Task: estimate the PBEsol result for the (110) surface of MgTiAuAg (space group F-43m) (11.4 Å film).
Answer: density of states within about 0.2 eV of the Fermi level 0.700 states/eV per atom

Task: estimate the HSE12 result for MnNi2Al3 (1 1 0) (space group P4/mmm) (t_film = 7.9 Å).
Answer: density of states within about 0.2 eV of the Fermi level 0.209 states/eV per atom, spin polarisation near the Fermi level -5.31 % and largest spin moment on one atom 4.008 μB

Q: What does LDA give for LaYNiCu (0 1 0) (space group Amm2) (t_film = 7.5 Å)?
A: The density of states within about 0.2 eV of the Fermi level is 0.762 states/eV per atom.

Q: What does r²SCAN give for the (11-20) surface of LaRu (space group P63/mmc) (7.3 Å film)?
A: The density of states within about 0.2 eV of the Fermi level is 0.676 states/eV per atom.